Formula & System & Theory & Remark & Chemisorption or physisorption energy (negative if bound) [eV] \\
\hline
H2O adsorbed on Rh(211) precovered with 1.7 (Cp) per nm² & 1.78 nm² cell & optB88-vdW//rev-vdW-DF2 & the same calculation in rev-vdW-DF2 missed its lab check on clean surfaces; the search may have missed a lower arrangement of the layer & -0.64 \\